Simulation summary

ordered In0.25Al0.75P (space group P-43m, No. 215), Au incorporated on the Al sublattice, ordered alloy; DD-RSH-CAM; distance between Au and its nearest neighbor P in the +2 charge state 2.42 Å; displacement of Au from the lattice site in charge state +2 0.06 Å; distance between Au and its nearest neighbor P in the +1 charge state 2.42 Å; displacement of Au from the lattice site in charge state +1 0.08 Å; distance between Au and its nearest neighbor P in the 0 charge state 2.45 Å; displacement of Au from the lattice site in charge state 0 0.04 Å